Simulation summary

When surface-bound BH on the (111) facet of molybdenum (1.2 nm² cell) is calculated with RPBE//rev-vdW-DF2 (remark: lies above a mixture of thinner and denser layers in rev-vdW-DF2), the mean formation energy per adsorbate at 2.5 per nm², against BH3(g) and H2(g) is -1.82 eV.
When the appearance of I⁺ from gaseous IrI(CO)2 under electron impact (co-products: Ir(CO)2 + 2 e⁻) is calculated with CCSD(T)//ωB97X-D3(BJ) (remark: not checked against measurements; includes a large, rough spin-orbit shift), the minimum energy thermochemically required for the reaction at 0 K is 13.08 eV.
We ran DD-r2SCAN on Rh on the Ga site in InGaZnO4 (IGZO) (P2/m, #10) (with its cations ordered, net spin 1 μB at charge +1 and 2 μB at charge 0) (remark: such barriers missed their lab check, and real ones can be far lower) and found that its classical electron trapping barrier from configuration-coordinate potential energy curves, defect charge +1 before capture is 0.16 eV, its Marcus barrier for electron capture in charge state +1 is 0.20 eV and its hole capture barrier from Marcus theory (initial charge state 0) is 0.08 eV.
We ran RPBE ΔSCF on r2SCAN+rVV10 geometries on an F atom (bonded to Si of the surface) of reacted CF3 (split into CF2 (on Si) and F (on Si)) on bare (010) surface of NiSi (space group Pnma, b < a and b < c) (coverage 0.89 per nm²) (remark: its lab check passed, but had no case like this; the thin slab distorts; the surface is metastable, as it has a lower form; other products may be lower) and found that its binding energy E_b of the fluorine 1s level with respect to the Fermi energy after calibration to one experimental line is 684.87 eV.
When an O atom (of a hydroxyl; neighbours In at 2.32 Å (which has 6 O), In at 2.34 Å (6 O), In at 2.36 Å (6 O); H at 0.972 Å; 0.97 Å from the defect) at interstitial H (charge +1; as a hydroxyl; nearest metals In at 2.6 Å, In at 2.6 Å, In at 2.7 Å, In at 3.1 Å and In at 3.3 Å) in amorphous mixed oxide of indium, gallium and zinc in the atomic proportions 3:1:2 is calculated with r2SCAN ΔSCF (remark: a learned potential made the glass; without the cell's charged background, about 0.2 eV higher per unit of positive charge), the oxygen 1s core-level binding energy minus its mean value in the film without defects is 1.85 eV.
We ran LAK on r2SCAN geometries on a Zn atom (bonded to 4 O; to 3 O without the defect; 2.54 Å from the defect) at interstitial H (charge -1; as a hydroxyl; nearest metals Zn at 2.3 Å, In at 2.5 Å, Zn at 2.5 Å, In at 2.6 Å and Ga at 2.7 Å) in amorphous mixed oxide of indium, gallium and zinc in the atomic proportions 2:1:2 (remark: such values missed their lab check; a learned potential made the glass; it may ionize in a larger cell; metals trap two of the electrons, and in HSE06 such forms are almost never as stable as charge +1; includes a lasting rearrangement of the glass) and found that its ⁶⁷Zn quadrupolar coupling constant C_Q is 19.9 MHz.
When the etch step HBr(g) → Br (on 1 In) + H (on 1 P) (HBr splitting its H-Br bond, starting over In and P) on InP(110) at zero adsorbate coverage (1.47 nm² cell) is calculated with r2SCAN+rVV10 (remark: not checked against measurements), the ΔE_ads before reaction (negative if bound) is -0.43 eV, the product energy with respect to the separated reactants is -1.60 eV and the energy of reaction ΔE_r for the same dissociation to the most energetically favorable product found (referenced to separated reactants, bonding not necessarily as written) is -1.74 eV.
We ran scalar-relativistic MP2 on an isolated pair of neutral Ne and I atoms (lowest electronic state found, relative to the separate atoms) (remark: not checked against measurements) and found that its V(r = 0.5 Å) is 1032.7 eV, its V(r = 0.6 Å) is 596.9 eV, its V(r = 0.7 Å) is 369.8 eV, its V(r = 0.8 Å) is 234.5 eV, its V(r = 0.9 Å) is 146.4 eV and its V(r = 1 Å) is 91.29 eV.
When Zr on the Si site next to an O interstitial in alpha-quartz silicon dioxide (charge -2) is calculated with r2SCAN (remark: such values missed their lab check), the ΔE_B(O 1s) w.r.t. perfect bulk (initial-state approx., 1 atom, 5.5 Å from defect center) is -2.75 eV.
We ran r2SCAN on Er on Al's site in wurtzite AlN (P63mc) (neutral) and found that its distance between Er and its 3 nearest N neighbours is 2.13 angstrom, its Er–N stretching force constant for the 3 nearest N neighbors is 12.5 eV/Å², its 4th shortest Er–N interatomic distance is 2.17 angstrom and its bond-stretching force constant k between Er and its 4th closest N atom is 10.0 eV/Å².
We ran rev-vdW-DF2 on the reaction Al(Me-amd)* → Al* + Me-amd* on Al/Sc-terminated Al3Sc(111) (Me-amd: N,N'-dimethylacetamidinate) and found that its Al-N bond length in the transition state (breaking bond) is 2.35 angstrom, its ν_imag of the transition state (magnitude, slab frozen) is 66 cm⁻¹, its total net Bader charge of the adsorbed species in the TS geometry is -0.65 e and its ZPE correction to the forward barrier is -0.03 eV.
When 1,3-dimethylimidazol-2-ylidene adsorbed on clean (100)-oriented TiN surface (1.16 nm² cell) is calculated with r2SCAN+rVV10, the change in the surface-normal dipole moment per cell on adsorption, positive if its positive end is on the vacuum side is 0.71 e Å, the change in work function upon adsorption is -1.12 eV, the adsorption-energy ZPE correction is 0.05 eV and the harmonic entropy change of adsorption, ΔS_ads(250 °C, 1 bar) is -183 J/(mol K).